With r2SCAN+U, we obtain for orthorhombic strontium calcium manganese oxide (Sr2Ca2Mn3O9) (Imm2, No. 44) a largest atomic moment of 4.07 μB, a magnetisation of 0.00 T and a lead of parallel spins over the best other order of -94 meV per magnetic atom.
Calculations on rhombohedral EuZrB2O6 (R-3c, No. 167) with DFT-r2SCAN (remark: the magnetic order is undecided) yield a largest atomic moment of 6.76 μB, a magnetisation of 0.67 T and a lead of parallel spins over the best other order of 0.0 meV per magnetic atom.
Calculations on hexagonal gadolinium nickel arsenide (Gd2NiAs2) (P63/mmc, No. 194) with DFT-r2SCAN (remark: the magnetic order is undecided) yield a largest atomic moment of 7.04 μB, a magnetisation of 0.00 T, a size of the spin polarisation at Fermi level of 0.0 % and a lead of parallel spins over the best other order of -2 meV per magnetic atom.
Calculations on orthorhombic chromium tantalum oxide (CrTaO4) (Cmmm, No. 65) with DFT-PBE yield a largest atomic moment of 2.37 μB, a magnetisation of 0.00 T and a lead of parallel spins over the best other order of -13 meV per magnetic atom.
Calculations on tetragonal cesium lead chromium chloride (Cs2PbCrCl6) (I4/m, No. 87) with r2SCAN+rVV10 (remark: the magnetic order is undecided) yield a largest atomic moment of 3.41 μB, a magnetisation of 0.00 T and a lead of parallel spins over the best other order of -1 meV per magnetic atom.
Calculations on rhombohedral iron chromium fluoride (FeCrF6) (R-3, No. 148) with r2SCAN+U yield a largest atomic moment of 4.10 μB, a magnetisation of 0.24 T and a lead of parallel spins over the best other order of -34 meV per magnetic atom.
Calculations on CaMnF5 (C2/c) with r2SCAN+U+rVV10 yield a largest atomic moment of 3.25 μB, a magnetisation of 0.00 T and a lead of parallel spins over the best other order of -20 meV per magnetic atom.
With r2SCAN+rVV10, we obtain for rhombohedral iron titanium oxide (FeTiO2) (R-3m, No. 166) a largest atomic moment of 3.25 μB, a magnetisation of 1.38 T, a size of the spin polarisation at Fermi level of 16 % and a lead of parallel spins over the best other order of 37 meV per magnetic atom.
Calculations on triclinic rubidium iron oxide (Rb13Fe4O17) (P1, No. 1) with r2SCAN+U (remark: the magnetic order is undecided) yield a largest atomic moment of 2.35 μB, a magnetisation of 0.18 T and a lead of parallel spins over the best other order of 0.0 meV per magnetic atom.
Calculations on Ni3Al2O8 (C2/m) with r2SCAN+U yield a largest atomic moment of 1.49 μB, a magnetisation of 0.18 T, a size of the spin polarisation at Fermi level of 100 % and a lead of parallel spins over the best other order of 67.6 meV per magnetic atom.
With DFT-r2SCAN, we obtain for hexagonal gadolinium platinum silicide (GdPtSi) (P-6m2, No. 187) a largest atomic moment of 7.10 μB, a magnetisation of 1.40 T, a size of the spin polarisation at Fermi level of 11 % and a lead of parallel spins over the best other order of 6 meV per magnetic atom.
With DFT-r2SCAN, we obtain for Cu2O(SeO4) (C2/c) a largest atomic moment of 0.63 μB, a magnetisation of 0.00 T and a lead of parallel spins over the best other order of -15 meV per magnetic atom.
Calculations on monoclinic CsMnO4Te (C2/m, No. 12) with PBE+U yield a largest atomic moment of 3.28 μB, a magnetisation of 0.00 T and a lead of parallel spins over the best other order of -23 meV per magnetic atom.
Calculations on orthorhombic calcium vanadium oxide (CaV2O5) (Cmcm, No. 63) with r2SCAN+rVV10 yield a largest atomic moment of 0.69 μB, a magnetisation of 0.00 T and a lead of parallel spins over the best other order of -9 meV per magnetic atom.
Calculations on monoclinic calcium nickel manganese oxide (CaNiMn2O5) (P21/m, No. 11) with DFT-r2SCAN yield a largest atomic moment of 3.15 μB, a magnetisation of 0.00 T and a lead of parallel spins over the best other order of -39 meV per magnetic atom.
Calculations on rhombohedral sodium iron oxide (NaFe11O17) (R3m, No. 160) with r2SCAN+U yield a largest atomic moment of 3.95 μB, a magnetisation of 0.00 T and a lead of parallel spins over the best other order of -251 meV per magnetic atom.
With r2SCAN+U, we obtain for triclinic cesium nickel gold oxide (Cs2NiAuO4) (P-1, No. 2) (remark: the magnetic order is undecided) a largest atomic moment of 0.82 μB, a magnetisation of 0.06 T and a lead of parallel spins over the best other order of 0.0 meV per magnetic atom.
Calculations on Li3NiN (Pm-3m) with DFT-PBEsol (remark: the magnetic order is undecided) yield a largest atomic moment of 0.27 μB, a magnetisation of 0.00 T, a size of the spin polarisation at Fermi level of 0.0 % and a lead of parallel spins over the best other order of 0.0 meV per magnetic atom.
Calculations on hexagonal intermetallic VCo3 (P63/mmc, No. 194) with DFT-r2SCAN yield a largest atomic moment of 1.21 μB, a magnetisation of 0.51 T and a size of the spin polarisation at Fermi level of 91 %.
Calculations on tetragonal lithium iron chromium oxide (LiFeCr2O8) (P-4, No. 81) with r2SCAN+U yield a largest atomic moment of 3.76 μB, a magnetisation of 0.00 T and a lead of parallel spins over the best other order of -11 meV per magnetic atom.
Calculations on orthorhombic copper manganese fluoride (CuMn2F6) (Pca21, No. 29) with r2SCAN+U yield a largest atomic moment of 4.28 μB, a magnetisation of 1.02 T and a lead of parallel spins over the best other order of -37 meV per magnetic atom.
Calculations on cubic manganese iron indium oxide (MnFeIn4O8) (F-43m, No. 216) with r2SCAN+U (remark: the magnetic order is undecided) yield a largest atomic moment of 4.14 μB, a magnetisation of 0.06 T and a lead of parallel spins over the best other order of -8 meV per magnetic atom.
With DFT-r2SCAN, we obtain for hexagonal manganese rhodium germanide (MnRhGe) (P-62m, No. 189) a largest atomic moment of 3.91 μB, a size of the spin polarisation at Fermi level of 29 % and a lead of parallel spins over the best other order of 55 meV per magnetic atom.
With r2SCAN+U, we obtain for rhombohedral lithium iron vanadium oxide (LiFe2VO6) (R3, No. 146) a largest atomic moment of 3.91 μB, a magnetisation of 0.00 T and a lead of parallel spins over the best other order of -173 meV per magnetic atom.